Simulation summary

compound	case	method	remark	O 1s binding energy shift scatter (1σ, 26 sites) [eV]
InGaZnO4 in a low-density amorphous state at 4.75 g/cm³	O atom (of those within 4 Å) whose 1s level changes most at an O vacancy holding one H (charge -1; with two electrons trapped on metals)	LAK ΔSCF on r2SCAN geometries	not checked against measurements; a learned potential made the glass; most sites may ionize in a larger cell; some sites aren't minima in HSE06; some sites include a lasting rearrangement of the glass; most sites are probably less stable than at charge +1	0.39